Computed values

[DFT (r2SCAN)] cubic aluminium antimonide, point defect Ti_Al, charge -1, 2 unpaired electrons: on-site force constant of Ti (in any direction) = 8.4 eV/Å²